Q: What does GGA-PBEsol give for a sheet of FeOCl (remark: not the ground state)?
A: The E_vac − E_F is 6.3 eV.

Task: estimate the GGA-PBEsol result for hexagonal ordered Ti2In0.5Al0.5C (P-6m2) (+3% biaxial strain in the (0001) plane).
Answer: atomic volume 15 Å³ per atom

Task: estimate the r²SCAN result for orthorhombic ordered In0.5Al0.5As (Pmn2_1) (on the lattice of GaAlAs2).
Answer: mean NN distance 2.409 angstrom and avg. NN distance at the In site (4 neighbors) 2.540 angstrom

Q: What does GGA-PBEsol give for trigonal nickel metaphosphate (NiP2O6) (P-31m) (remark: not the ground state)?
A: The elastic stiffness coefficient c44 is 87.97 GPa, the highest spin moment of any atom is 1.632 μB, the Poisson's ratio (Voigt–Reuss–Hill average) is 0.244, the aggregate compressional wave velocity V_P is 8.939 km s⁻¹, the transverse elastic wave velocity in the polycrystal is 5.204 km s⁻¹ and the Debye temperature (elastic) is 844.5 K.

Task: estimate the GGA-PBEsol result for cubic La2TiGaS6 (Fm-3m).
Answer: formation enthalpy -1.4 eV per atom

Q: What does r²SCAN give for orthorhombic Sr2CaV2O6 (Imm2)?
A: The net magnetization is 0.4 μ_B/atom.

Q: What does GGA-PBE give for GaTaC2 (P63mc)?
A: The computed band gap is 0.6 eV.

Q: What does GGA-PBE give for trigonal Nb2ZrN3 (P-3m1)?
A: The volumetric mass density is 7.974 g/cm^3, the mean NN distance is 2.218 angstrom, the a is 3.037 angstrom and the avg. NN distance at the Nb site (6 neighbors) is 2.220 angstrom.

Q: What does HSE give for monoclinic HfGeSiO6 (P2)?
A: The computed lowest direct band-gap energy E_dir is 6.364 eV.

Q: What does PET-OMAD-S (machine-learned potential) give for GaInN2 (P3m1)?
A: The atomic volume is 13 Å³ per atom.

Q: What does GGA-PBE give for tetragonal Mg2TiCrO6 (P4/mmm)?
A: The volumetric mass density is 3.756 g/cm^3, the mean NN distance is 2.032 angstrom, the a is 3.774 angstrom, the lattice parameter c is 7.587 angstrom and the avg. NN distance at the Mg site (12 neighbors) is 2.674 angstrom.

Task: estimate the MACE-MPA-0 (machine-learned potential) result for BaSrHf2O6 (I-42m).
Answer: atomic volume 14 Å³ per atom

Q: What does PBE0@PBE give for KBaH3 (Pm-3m)?
A: The computed lowest direct band-gap energy E_dir is 3.544 eV.

When WO3 (α) is measured, the formation enthalpy is -842.9 kJ/mol (298 K).
Q: What does GGA-PBEsol give for hexagonal tungsten(VI) oxide (P6/mmm)?
A: The formation enthalpy is -2.2 eV per atom.

Task: estimate the PET-OMat-S (machine-learned potential) result for tetragonal Co2Cu (I4/mcm) (remark: without LO-TO splitting).
Answer: top zone-centre optical mode 398 cm^-1

Q: What does r²SCAN give for monoclinic ordered CdTe0.5S0.5 (Cm)?
A: The computed band gap is 1.2 eV.